First-principles data

Compound	Symmetry	Functional	Result
Na2LiY3Se6	C2/m, No. 12	r²SCAN+rVV10	electron effective mass along [100] 0.45 m_e; electron mass parallel to the b-axis 0.45 m_e; electron effective mass perpendicular to the ab plane 0.64 m_e
Ba4Pt2Ag5	P2/m, No. 10	r2SCAN meta-GGA	free-carrier plasma energy without interband screening 2.79 eV; lowest principal unscreened plasma frequency 2.69 eV; plasmonic figure of merit −ε′/ε″ at 633 nm 0.05; solar-weighted absorptance of an optically thick sample 52 %; luminous transmittance of a 10 nm thick film 40 %; hyperbolic spectral bandwidth Δ(ħω) 0.00 eV